gas-phase reaction NiCl2 + SiH4 → NiHCl + SiH3Cl; ωB97M(2)//PBE0-D3(BJ) (remark: not checked against measurements; the program warned about an electronic state); reaction enthalpy at 298 K 68.7 kJ/mol
reaction of Nb(CH3)3Cl2 with HCl to form Nb(CH3)2Cl3 and CH4 in the gas phase; r2SCAN-D4//ωB97X-D3(BJ) (remark: the same calculation in ωB97M-V missed its lab check on transition metals' reaction enthalpies); reaction enthalpy at 298 K -158.3 kJ/mol
the gas-phase reaction CH3NHCN → CH2NCN + H2; CCSD(T)//PBE0-D3(BJ) (remark: not checked against measurements); reaction enthalpy at 298 K 119.4 kJ/mol
gas-phase ligand exchange between Si(CH3)4 and Zn(C2H5)2 to form Si(CH2CH3)(CH3)3 and Zn(C2H5)(CH3); r2SCAN-D4//ωB97X-D3(BJ) (remark: not checked against measurements); reaction enthalpy at 298 K -7.7 kJ/mol
gas-phase reaction CH3CHCHC(CH3)O → CH3CHCHCO + CH3; rev-vdW-DF2//PBE0-D3(BJ); reaction enthalpy at 298 K 336.2 kJ/mol
gas-phase reaction In(nPr)3 → InH(nPr)2 + propene; ωB97M-V//PBE0-D3(BJ) (remark: not checked against measurements); reaction enthalpy at 298 K 90.5 kJ/mol; Gibbs energy of reaction at 298 K and 1 bar 38 kJ/mol; Gibbs energy of reaction at 500 K and 1 bar -1 kJ/mol; Gibbs energy of reaction at 700 K and 1 bar -40 kJ/mol
the gas-phase reaction Ti(CH3)2Cp2 → TiCp2 + C2H6; ωB97M(2)//PBE0-D3(BJ) (remark: not checked against measurements); reaction enthalpy at 298 K 30.3 kJ/mol
reaction of MoO2Br2 with N2H4 to form MoO2(NH2NH)Br and HBr in the gas phase; CCSD(T)//ωB97X-D3(BJ) (remark: the same calculation in ωB97M-V missed its lab check on transition metals' reaction enthalpies); reaction enthalpy at 298 K 19.9 kJ/mol